Relaxed structures from a DFT study of a Ge dangling bond (backed by three Ge) near the interface of GeO2 on Ge(001)

They can include metastable forms and reference structures, such as a clean host or a free molecule. Learned potentials proposed many of the starting structures, and made any amorphous part.

A reaction's end (ClGe124H6O63, net moment 1 μB), relaxed in r2SCAN:
194
Lattice="11.3532 0 0 0 11.3532 0 0.4811 -0.3806 28.5721" pbc="T T T"
Cl 9.936 7.087 0.031
O 4.957 4.883 0.143
H 4.432 9.311 0.129
O 5.805 0.545 0.575
O 3.14 2.84 0.888
H 0.027 5.13 1.054
Ge 9.792 9.182 1.114
Ge 2.042 7.445 1.248
O 8.038 8.748 1.219
Ge 7.255 1.302 1.298
Ge 1.948 1.648 1.488
Ge 4.286 4.033 1.54
Ge 3.873 9.165 1.527
Ge 10.22 4.286 1.557
Ge 7.339 7.144 1.704
Ge 8.72 11.108 2.595
Ge 0.217 8.383 2.69
Ge 3.059 11.177 2.727
Ge 0.137 2.672 2.84
Ge 5.95 2.764 2.829
Ge 2.913 5.64 2.777
Ge 8.771 5.631 2.97
Ge 5.657 8.319 2.976
Ge 10.017 1.216 4.144
Ge 7.204 9.881 4.129
Ge 4.502 1.262 4.163
Ge 1.525 4.177 4.199
Ge 1.516 9.892 4.176
Ge 7.285 4.192 4.287
Ge 10.209 7.049 4.279
Ge 4.316 6.891 4.359
Ge 3.019 2.727 5.553
Ge 8.694 2.705 5.63
Ge 2.918 8.43 5.649
Ge 8.658 8.467 5.578
Ge 0.094 11.247 5.635
Ge 5.809 5.531 5.723
Ge 0.191 5.579 5.708
Ge 5.867 11.247 5.665
Ge 1.568 1.328 6.986
Ge 7.264 7.022 7.017
Ge 4.404 9.828 7.034
Ge 7.273 1.314 7.073
Ge 4.398 4.093 7.085
Ge 10.096 4.139 7.056
Ge 1.576 6.999 7.116
Ge 10.057 9.827 7.071
Ge 2.976 -0.09 8.423
Ge 8.661 5.586 8.436
Ge 8.672 -0.1 8.514
Ge 0.181 2.73 8.464
Ge 5.839 2.706 8.499
Ge 3.008 5.559 8.508
Ge 5.837 8.414 8.461
Ge 11.475 8.402 8.499
Ge 4.386 1.295 9.877
Ge 10.123 1.318 9.9
Ge 1.575 4.137 9.915
Ge 7.259 4.176 9.861
Ge 4.446 6.988 9.9
Ge 10.057 6.973 9.899
Ge 1.585 9.833 9.852
Ge 7.234 9.829 9.912
Ge 0.194 -0.126 11.301
Ge 5.772 -0.118 11.31
Ge 3.011 2.716 11.334
Ge 8.702 2.789 11.27
Ge 5.847 5.553 11.321
Ge 11.49 5.563 11.31
Ge 3.015 8.437 11.285
Ge 8.652 8.396 11.33
Ge 7.202 1.392 12.593
Ge 1.622 1.252 12.744
Ge 1.586 7.007 12.659
Ge 10.128 9.807 12.703
Ge 4.42 4.153 12.756
Ge 10.101 4.157 12.768
Ge 7.232 6.973 12.753
Ge 4.381 9.832 12.792
Ge 8.625 -0.037 13.909
Ge 11.568 2.684 14.112
Ge 2.965 5.604 14.11
Ge 5.853 2.724 14.164
Ge 8.682 5.604 14.187
Ge 5.781 8.369 14.176
Ge 11.583 8.384 14.151
Ge 2.99 -0.119 14.3
Ge 7.315 9.862 15.339
Ge 10.063 1.241 15.391
Ge 1.628 4.119 15.514
Ge 7.259 4.169 15.583
Ge 4.274 7.022 15.638
Ge 10.183 6.965 15.592
Ge 4.525 1.265 15.667
Ge 1.556 9.772 15.749
Ge 9.169 8.947 16.599
Ge 8.94 2.874 16.797
Ge 10.892 10.768 16.752
Ge 6.026 -0.223 16.923
Ge 3.342 3.035 16.932
Ge 11.355 5.26 16.92
Ge 5.644 5.464 16.904
O 10.101 4.082 17.32
Ge 2.954 8.392 17.3
O 4.497 4.254 17.535
H 6.91 0.625 17.833
O 6.386 6.452 18.189
O 8.416 8.83 18.212
O 8.458 2.155 18.345
H 0.582 5.6 18.271
O 10.812 0.157 18.375
O 2.543 2.455 18.401
Ge 4.697 9.728 18.407
O 2.105 7.391 18.572
O 10.687 7.468 19.348
O 3.95 11.09 19.26
O 6.742 3.919 19.558
O 5.519 8.755 19.65
O 1.127 9.701 19.636
Ge 9.219 8.388 19.699
Ge 8.249 3.036 19.834
Ge 6.369 7.232 19.763
Ge 0.976 7.967 19.8
Ge 11.116 10.768 19.922
Ge 2.626 2.974 20.069
O 9.636 4.028 20.172
O 3.848 4.201 20.281
O 1.124 3.762 20.436
O 7.971 7.463 20.473
O 9.758 9.829 20.544
Ge 5.509 4.418 20.723
Ge 3.982 0.232 20.925
O 11.6 0.68 20.978
O 5.658 6.145 20.952
O 2.911 1.593 21.091
O 8.045 1.923 21.162
O 5.62 0.686 21.336
Ge 10.968 3.891 21.298
O 1.283 7.562 21.469
O 3.501 10.232 21.902
Ge 6.576 1.918 22.114
O 10.914 5.412 22.106
O 5.877 3.526 22.18
O 10.678 2.709 22.535
O 5.706 8.438 22.53
Ge 11.294 1.084 22.652
Ge 0.468 6.714 22.787
O 10.096 -0.012 23.232
Ge 4.435 9.492 23.177
O 3.388 2.943 23.6
O 7.743 6.436 23.628
O 10.485 7.565 23.586
O 1.36 0.998 23.668
Ge 6.141 7.164 23.686
O 6.971 1.549 23.754
O 4.71 6.114 23.846
O 1.754 6.215 23.866
H 3.958 3.587 24.037
O 3.248 8.593 24.09
O 5.025 10.824 24.149
Ge 3.249 6.895 24.518
Ge 2.11 2.29 24.588
Ge 9.252 6.754 24.568
O 7.922 10.378 24.598
Ge 6.556 0.114 24.651
O 0.869 3.494 24.797
Ge 9.537 -0.289 24.873
O 10.033 5.287 25.124
O 6 8.194 25.112
O 10.443 9.726 25.504
H 9.54 0.953 25.741
Ge 11.246 4.336 25.958
O 8.704 7.666 25.971
O 2.841 1.674 26.057
O 3.26 6.585 26.242
O 6.387 0.694 26.294
O 1.602 10.484 26.317
O 0.845 7.838 26.501
Ge 7.054 8.007 26.475
Ge 11.61 9.458 26.745
O 10.386 3.062 26.813
Ge 2.642 0.281 27.081
O 1.021 5.085 27.071
O 6.398 6.588 27.244
Ge 1.842 6.631 27.321
O 6.837 9.454 27.427
O 4.144 10.82 27.495
Ge 5.896 10.944 27.548
O 8.056 4.29 27.719
Ge 9.358 3.221 28.235
O 10.902 9.771 28.328
Ge 6.93 5.429 28.446
O 1.76 0.703 28.534
O 8.626 1.627 28.507

A reaction's end (ClGe124H6O63, net moment 1 μB), relaxed in r2SCAN:
194
Lattice="11.3532 0 0 0 11.3532 0 0.4811 -0.3806 28.5721" pbc="T T T"
H 4.36 9.277 0.098
O 4.797 5.1 0.229
H 10.252 5.992 0.349
O 5.791 0.479 0.576
O 3.145 2.861 0.849
O 8.231 8.644 1.092
Ge 7.2 1.307 1.298
Ge 2.026 7.421 1.273
Ge 9.77 9.529 1.372
Ge 1.966 1.667 1.454
Ge 3.841 9.171 1.517
Ge 4.23 4.082 1.564
Ge 10.09 4.247 1.602
Ge 7.368 7.175 1.69
Ge 0.173 8.367 2.665
Ge 3.031 11.186 2.718
Ge 8.622 11.238 2.703
Ge 0.193 2.748 2.811
Ge 5.917 2.801 2.779
Ge 2.89 5.648 2.818
Ge 5.664 8.35 2.937
Ge 8.721 5.645 3.017
Ge 4.484 1.283 4.147
Ge 10.042 1.301 4.155
Ge 1.49 9.884 4.155
Ge 7.177 9.87 4.179
Ge 1.518 4.215 4.257
Ge 7.23 4.187 4.304
Ge 4.329 6.923 4.349
Ge 10.198 7.053 4.301
Ge 3.011 2.732 5.553
Ge 8.676 2.734 5.632
Ge 2.911 8.448 5.628
Ge 8.652 8.471 5.591
Ge 11.444 11.259 5.617
Ge 0.162 5.593 5.736
Ge 5.783 5.551 5.73
Ge 5.84 11.274 5.66
Ge 1.558 1.336 6.987
Ge 7.251 7.031 7.028
Ge 4.384 9.845 7.032
Ge 7.261 1.327 7.075
Ge 4.377 4.106 7.095
Ge 10.07 4.154 7.079
Ge 1.572 7.019 7.116
Ge 10.045 9.852 7.072
Ge 2.964 -0.079 8.422
Ge 8.643 5.599 8.448
Ge 8.658 -0.084 8.51
Ge 0.165 2.737 8.459
Ge 5.829 2.721 8.492
Ge 2.991 5.574 8.506
Ge 5.821 8.43 8.453
Ge 11.47 8.423 8.488
Ge 4.376 1.309 9.874
Ge 10.111 1.328 9.903
Ge 1.559 4.148 9.913
Ge 7.243 4.186 9.869
Ge 4.436 7 9.899
Ge 10.05 6.991 9.895
Ge 1.574 9.846 9.857
Ge 7.22 9.841 9.909
Ge 5.761 -0.106 11.303
Ge 11.536 -0.115 11.298
Ge 3 2.73 11.324
Ge 8.691 2.8 11.267
Ge 5.833 5.564 11.32
Ge 11.478 5.575 11.303
Ge 3.006 8.446 11.28
Ge 8.642 8.408 11.32
Ge 7.191 1.403 12.592
Ge 1.612 1.267 12.738
Ge 1.576 7.015 12.656
Ge 7.225 6.982 12.748
Ge 10.115 9.818 12.7
Ge 4.405 4.164 12.755
Ge 10.091 4.169 12.767
Ge 4.372 9.842 12.788
Ge 8.616 -0.026 13.903
Ge 11.56 2.695 14.104
Ge 2.953 5.612 14.107
Ge 11.571 8.393 14.141
Ge 5.838 2.733 14.156
Ge 8.672 5.615 14.183
Ge 5.777 8.38 14.166
Ge 2.981 -0.109 14.288
Ge 7.311 9.871 15.334
Ge 10.058 1.249 15.386
Ge 1.619 4.125 15.516
Ge 7.248 4.175 15.577
Ge 4.274 7.027 15.63
Ge 10.178 6.973 15.59
Ge 4.514 1.269 15.662
Ge 1.549 9.779 15.736
Ge 9.166 8.959 16.593
Ge 10.892 10.776 16.745
Ge 8.929 2.879 16.784
Ge 6.016 -0.22 16.916
Ge 3.335 3.038 16.928
Ge 11.343 5.263 16.918
Ge 5.638 5.468 16.9
O 10.071 4.102 17.315
Ge 2.948 8.395 17.279
O 4.495 4.254 17.529
H 6.892 0.629 17.834
O 6.382 6.437 18.202
O 8.413 8.843 18.207
O 8.461 2.148 18.335
H 0.563 5.591 18.275
O 10.836 0.159 18.375
O 2.548 2.463 18.409
Ge 4.688 9.725 18.397
O 2.097 7.376 18.539
O 10.678 7.463 19.345
O 3.949 11.089 19.26
O 6.76 3.912 19.567
O 5.5 8.744 19.645
O 1.14 9.677 19.633
Ge 9.219 8.399 19.691
Ge 8.264 3.021 19.827
Ge 6.369 7.233 19.765
Ge 0.977 7.944 19.776
Ge 11.139 10.758 19.914
Ge 2.651 2.985 20.073
O 9.66 3.999 20.175
O 3.867 4.221 20.277
O 1.148 3.76 20.469
O 7.97 7.483 20.472
O 9.771 9.834 20.537
Ge 5.528 4.414 20.73
Ge 3.999 0.232 20.922
O 11.651 0.65 20.983
O 5.695 6.139 20.976
O 2.965 1.618 21.105
O 8.062 1.906 21.155
O 5.645 0.65 21.347
Ge 10.981 3.857 21.311
O 1.301 7.507 21.437
O 3.504 10.243 21.909
Ge 6.595 1.898 22.107
O 10.913 5.37 22.138
O 5.881 3.499 22.179
O 10.687 2.659 22.535
O 5.714 8.438 22.502
Ge 11.345 1.05 22.657
Ge 0.479 6.69 22.765
Ge 4.451 9.491 23.165
O 10.203 -0.091 23.269
O 1.433 1.006 23.643
O 3.35 3.063 23.632
O 7.754 6.418 23.579
Ge 6.151 7.147 23.635
O 10.501 7.567 23.554
O 6.994 1.533 23.751
O 4.719 6.1 23.811
O 1.752 6.21 23.872
H 3.984 3.612 24.109
O 3.263 8.583 24.07
O 5.059 10.802 24.157
Ge 9.264 6.736 24.51
Ge 3.264 6.885 24.486
Ge 6.594 0.094 24.645
Ge 2.122 2.3 24.601
O 7.966 10.365 24.591
Ge 9.58 -0.309 24.895
O 0.8 3.399 24.866
O 10.06 5.277 25.071
O 6.018 8.168 25.072
O 10.419 9.711 25.63
H 9.573 0.964 25.717
O 8.716 7.644 25.92
O 2.898 1.644 26.03
Ge 11.225 4.337 25.99
O 3.288 6.591 26.215
O 6.428 0.652 26.298
O 1.607 10.459 26.334
Ge 7.065 7.973 26.435
O 0.829 7.814 26.627
Ge 11.627 9.451 26.835
O 10.293 3.119 26.853
Ge 2.664 0.266 27.064
O 1.063 5.058 27.079
O 6.465 6.512 27.164
Ge 1.909 6.603 27.328
O 6.825 9.39 27.425
O 4.157 10.788 27.467
Ge 5.908 10.899 27.536
O 7.785 4.041 27.884
Cl 10.037 6.352 28.068
Ge 9.249 3.144 28.268
O 10.959 9.754 28.43
O 1.774 0.716 28.504
O 8.673 1.481 28.499
Ge 6.87 5.428 28.478

A reaction's end (ClGe124H6O63, net moment 1 μB), relaxed in r2SCAN:
194
Lattice="11.3532 0 0 0 11.3532 0 0.4811 -0.3806 28.5721" pbc="T T T"
H 4.361 9.276 0.057
O 5.03 4.88 0.181
O 5.785 0.599 0.583
O 3.203 2.838 0.827
O 8.579 8.271 0.787
Ge 7.213 1.385 1.32
Ge 2.032 7.43 1.292
Ge 9.775 9.499 1.312
Ge 2.001 1.666 1.435
Ge 10.261 4.41 1.474
Ge 3.878 9.165 1.486
Ge 4.297 4.044 1.554
Ge 7.482 7.135 1.668
Ge 0.216 2.786 2.736
Ge 0.207 8.414 2.66
Ge 3.074 11.186 2.699
Ge 8.617 11.211 2.651
Ge 2.949 5.645 2.772
Ge 5.936 2.8 2.852
Ge 5.753 8.364 2.864
Ge 8.81 5.618 2.992
Ge 10.088 1.289 4.08
Ge 1.543 9.895 4.148
Ge 4.505 1.264 4.166
Ge 1.566 4.209 4.213
Ge 7.203 9.876 4.175
Ge 7.302 4.191 4.304
Ge 4.412 6.923 4.286
Ge 10.24 7.066 4.278
Ge 3.038 2.733 5.543
Ge 8.733 2.708 5.601
Ge 2.976 8.438 5.587
Ge 8.691 8.472 5.574
Ge 0.131 11.272 5.587
Ge 0.217 5.598 5.699
Ge 5.84 5.559 5.708
Ge 5.87 11.266 5.667
Ge 1.585 1.343 6.976
Ge 10.119 4.151 7.042
Ge 7.288 7.04 7.017
Ge 4.417 9.832 7.025
Ge 10.084 9.861 7.046
Ge 7.305 1.325 7.059
Ge 4.42 4.112 7.067
Ge 1.626 7.018 7.083
Ge 2.992 -0.083 8.403
Ge 0.197 2.742 8.448
Ge 8.683 5.593 8.418
Ge 5.855 8.427 8.449
Ge 8.695 -0.087 8.497
Ge 5.866 2.722 8.469
Ge 3.031 5.574 8.486
Ge 0.16 8.423 8.454
Ge 7.278 4.188 9.847
Ge 1.603 9.845 9.84
Ge 4.408 1.307 9.851
Ge 10.142 1.331 9.89
Ge 1.595 4.151 9.898
Ge 4.466 6.997 9.89
Ge 10.087 6.99 9.866
Ge 7.254 9.842 9.899
Ge 0.211 -0.117 11.283
Ge 5.787 -0.108 11.289
Ge 3.032 2.726 11.307
Ge 8.716 2.798 11.252
Ge 5.864 5.558 11.304
Ge 11.507 5.576 11.285
Ge 3.03 8.445 11.266
Ge 8.675 8.404 11.302
Ge 7.213 1.403 12.579
Ge 1.598 7.017 12.644
Ge 1.64 1.265 12.723
Ge 4.435 4.159 12.742
Ge 10.114 4.169 12.748
Ge 7.248 6.982 12.732
Ge 10.141 9.818 12.686
Ge 4.394 9.841 12.777
Ge 8.636 -0.029 13.888
Ge 11.581 2.691 14.086
Ge 2.975 5.607 14.087
Ge 0.24 8.394 14.134
Ge 5.862 2.727 14.152
Ge 8.691 5.613 14.165
Ge 5.791 8.373 14.156
Ge 3.003 -0.11 14.283
Ge 7.327 9.867 15.317
Ge 10.076 1.249 15.371
Ge 1.638 4.123 15.494
Ge 7.27 4.176 15.567
Ge 4.279 7.019 15.624
Ge 10.193 6.969 15.573
Ge 4.534 1.267 15.665
Ge 1.563 9.783 15.738
Ge 9.174 8.947 16.581
Ge 10.892 10.771 16.738
Ge 8.96 2.888 16.773
Ge 3.34 3.038 16.924
Ge 11.368 5.267 16.898
Ge 5.645 5.457 16.889
Ge 6.039 11.123 16.911
O 10.12 4.088 17.324
Ge 2.956 8.399 17.287
O 4.493 4.257 17.537
H 6.922 0.614 17.827
H 0.602 5.635 18.241
O 6.396 6.427 18.183
O 8.401 8.824 18.188
O 8.464 2.152 18.313
O 10.789 0.166 18.361
O 2.514 2.469 18.385
Ge 4.717 9.705 18.39
O 2.098 7.447 18.595
O 3.948 11.056 19.244
O 10.683 7.505 19.34
O 6.728 3.88 19.552
Ge 9.193 8.392 19.681
O 5.507 8.723 19.652
O 1.098 9.759 19.701
Ge 8.24 3.005 19.811
Ge 6.359 7.198 19.757
Ge 0.96 8.019 19.812
Ge 11.054 10.799 19.922
Ge 2.594 2.942 20.065
O 9.616 4.002 20.179
O 3.839 4.139 20.306
O 1.107 3.747 20.463
O 7.961 7.448 20.461
O 9.701 9.843 20.531
Ge 5.502 4.38 20.722
Ge 3.95 0.201 20.904
O 5.64 6.109 20.941
O 11.443 0.746 20.982
O 2.825 1.52 21.046
O 8.039 1.87 21.124
O 5.582 0.663 21.331
Ge 10.945 3.899 21.306
O 1.248 7.602 21.486
O 3.475 10.207 21.898
Ge 6.578 1.872 22.088
O 10.877 5.446 22.063
O 5.886 3.481 22.177
O 10.668 2.774 22.608
O 5.681 8.416 22.593
Ge 11.165 1.104 22.668
Ge 0.416 6.738 22.778
Ge 4.394 9.479 23.183
O 9.963 0.011 23.251
O 3.322 2.801 23.532
O 10.439 7.57 23.608
O 1.181 0.963 23.747
O 7.018 1.452 23.709
O 7.704 6.436 23.719
Ge 6.112 7.185 23.795
O 1.687 6.246 23.878
H 4.026 3.262 24.019
O 4.666 6.158 23.963
O 3.207 8.615 24.126
O 5.006 10.807 24.152
Ge 6.557 0.052 24.631
Ge 2.071 2.218 24.586
Ge 9.242 6.736 24.614
Ge 3.166 6.917 24.555
O 7.917 10.309 24.688
Ge 9.514 -0.292 24.92
O 1.017 3.565 24.937
O 10.059 5.263 25.102
O 6.025 8.241 25.204
O 10.52 9.785 25.535
Cl 5.543 3.775 25.643
H 9.484 0.947 25.788
O 2.828 1.486 25.985
Ge 11.225 4.31 26.002
O 8.748 7.644 26.044
H 5.882 2.602 26.077
O 6.384 0.701 26.266
O 3.048 6.657 26.285
Ge 7.109 8.043 26.546
O 1.728 10.159 26.508
O 10.345 2.997 26.773
O 11.796 7.721 26.923
Ge 11.536 9.441 26.889
Ge 2.66 0.151 27.078
O 0.78 5.102 27.296
O 6.399 6.668 27.344
Ge 1.712 6.609 27.448
O 6.941 9.506 27.496
O 4.204 10.781 27.482
Ge 5.939 10.959 27.563
O 8.136 4.386 27.67
Ge 9.357 3.233 28.218
O 10.811 9.939 28.408
O 1.792 0.687 28.499
O 8.569 1.668 28.494
Ge 6.972 5.445 28.464

A reaction's end (ClGe124H6O63, net moment 1 μB), relaxed in r2SCAN:
194
Lattice="11.3532 0 0 0 11.3532 0 0.4811 -0.3806 28.5721" pbc="T T T"
H 4.462 9.348 0.125
O 4.87 4.977 0.163
O 5.744 0.534 0.59
O 3.122 2.856 0.847
O 8.545 8.249 0.836
Cl 11.15 5.688 0.961
Ge 7.182 1.309 1.307
Ge 2.121 7.507 1.262
Ge 9.772 9.46 1.337
Ge 1.961 1.642 1.446
Ge 4.234 4.064 1.544
Ge 3.921 9.223 1.528
Ge 9.864 4.1 1.741
Ge 7.432 7.095 1.665
Ge 0.241 8.409 2.651
Ge 3.059 11.202 2.745
Ge 8.594 11.166 2.675
Ge 0.159 2.673 2.822
Ge 5.908 2.799 2.809
Ge 2.919 5.675 2.774
Ge 5.741 8.344 2.902
Ge 8.632 5.605 3.154
Ge 10.034 1.221 4.155
Ge 4.491 1.284 4.172
Ge 1.516 4.217 4.197
Ge 7.187 9.848 4.205
Ge 1.517 9.895 4.174
Ge 4.377 6.912 4.315
Ge 10.229 7.054 4.264
Ge 7.171 4.148 4.401
Ge 2.998 2.74 5.538
Ge 8.676 2.682 5.641
Ge 2.946 8.433 5.607
Ge 8.681 8.448 5.59
Ge 0.097 11.233 5.639
Ge 0.174 5.582 5.709
Ge 5.841 11.258 5.673
Ge 5.753 5.546 5.779
Ge 1.557 1.337 6.983
Ge 7.26 7.022 7.031
Ge 4.39 9.828 7.037
Ge 7.265 1.297 7.093
Ge 4.347 4.095 7.115
Ge 10.081 4.136 7.056
Ge 1.591 7.003 7.094
Ge 10.056 9.825 7.086
Ge 2.965 -0.087 8.414
Ge 8.653 5.579 8.435
Ge 8.665 -0.109 8.522
Ge 0.168 2.732 8.458
Ge 5.824 2.707 8.49
Ge 2.978 5.566 8.521
Ge 5.832 8.421 8.458
Ge 11.488 8.398 8.482
Ge 1.581 9.834 9.848
Ge 4.376 1.295 9.874
Ge 10.117 1.317 9.9
Ge 1.554 4.137 9.924
Ge 7.248 4.173 9.858
Ge 4.44 6.989 9.898
Ge 10.059 6.971 9.887
Ge 7.226 9.826 9.921
Ge 0.19 -0.128 11.29
Ge 5.763 -0.116 11.305
Ge 3.002 2.718 11.326
Ge 8.693 2.787 11.261
Ge 5.84 5.551 11.311
Ge 11.475 5.562 11.308
Ge 3.012 8.44 11.274
Ge 8.652 8.39 11.318
Ge 7.192 1.396 12.589
Ge 1.579 7.008 12.647
Ge 1.615 1.252 12.737
Ge 4.413 4.155 12.75
Ge 7.23 6.966 12.743
Ge 10.123 9.809 12.694
Ge 10.089 4.155 12.764
Ge 4.375 9.832 12.786
Ge 8.62 -0.035 13.893
Ge 11.559 2.681 14.098
Ge 2.959 5.607 14.094
Ge 11.58 8.384 14.135
Ge 5.846 2.729 14.157
Ge 8.674 5.601 14.179
Ge 5.779 8.367 14.159
Ge 2.986 -0.12 14.289
Ge 7.319 9.855 15.318
Ge 10.054 1.241 15.383
Ge 1.626 4.115 15.495
Ge 7.256 4.17 15.584
Ge 4.273 7.02 15.624
Ge 10.184 6.959 15.576
Ge 4.522 1.262 15.657
Ge 1.557 9.766 15.737
Ge 9.171 8.94 16.578
Ge 10.891 10.759 16.724
Ge 8.938 2.875 16.794
Ge 6.034 -0.225 16.897
Ge 3.339 3.034 16.913
Ge 11.357 5.255 16.9
Ge 5.638 5.468 16.895
O 10.1 4.085 17.316
Ge 2.957 8.389 17.289
O 4.499 4.247 17.52
H 6.917 0.622 17.812
H 0.589 5.599 18.248
O 6.351 6.472 18.188
O 8.423 8.825 18.195
O 10.812 0.144 18.353
O 8.463 2.174 18.357
O 2.53 2.481 18.39
Ge 4.702 9.739 18.386
O 2.117 7.37 18.559
O 3.976 -0.214 19.209
O 10.685 7.441 19.344
O 6.758 3.959 19.569
O 1.134 9.672 19.604
Ge 9.223 8.378 19.68
O 5.521 8.784 19.651
Ge 8.265 3.073 19.835
Ge 6.36 7.252 19.759
Ge 0.978 7.94 19.778
Ge 11.129 10.746 19.889
Ge 2.639 3.013 20.049
O 9.653 4.067 20.179
O 3.857 4.243 20.258
O 1.14 3.798 20.441
O 7.969 7.467 20.46
O 9.774 9.814 20.527
Ge 5.513 4.449 20.724
Ge 4.019 0.283 20.872
O 11.64 0.647 20.945
O 5.651 6.175 20.96
O 2.957 1.644 21.081
O 8.069 1.976 21.177
O 5.656 0.72 21.307
Ge 10.982 3.889 21.3
O 1.279 7.537 21.453
O 3.555 10.261 21.824
Ge 6.591 1.952 22.111
O 5.859 3.545 22.181
O 10.936 5.369 22.191
O 10.691 2.664 22.492
O 5.771 8.469 22.543
Ge 11.329 1.05 22.614
Ge 0.49 6.707 22.792
Ge 4.48 9.543 23.11
O 10.157 -0.057 23.233
O 1.42 0.954 23.592
O 10.53 7.554 23.638
O 3.323 3.025 23.691
O 7.77 6.461 23.676
Ge 6.184 7.226 23.735
O 6.991 1.576 23.752
O 4.745 6.19 23.922
O 1.789 6.25 23.882
O 3.257 8.663 23.982
O 5.062 10.862 24.103
H 3.923 3.581 24.202
Ge 3.263 6.997 24.501
Ge 6.589 0.131 24.64
Ge 2.075 2.225 24.602
Ge 9.289 6.74 24.606
O 7.965 10.406 24.603
Ge 9.579 -0.263 24.876
O 0.703 3.265 24.864
O 6.084 8.276 25.15
O 10.022 5.245 25.161
O 10.467 9.776 25.586
H 9.59 1.011 25.697
O 2.817 1.505 26.015
Ge 11.263 4.323 25.992
O 8.77 7.652 26.024
O 3.223 6.954 26.249
O 6.414 0.678 26.295
Ge 7.123 8.026 26.517
O 1.688 10.182 26.47
O 1.243 5.107 26.806
O 0.474 7.704 26.925
Ge 11.526 9.424 26.901
O 10.432 3.134 26.995
Ge 2.657 0.136 27.072
O 6.422 6.606 27.246
Ge 1.862 6.679 27.343
O 4.195 10.737 27.437
O 6.937 9.462 27.498
Ge 5.932 10.921 27.545
O 7.886 4.167 27.674
H 9.712 6.033 27.803
Ge 9.21 3.163 28.248
Ge 6.892 5.413 28.439
O 10.808 9.894 28.431
O 1.79 0.631 28.511
O 8.569 1.522 28.463
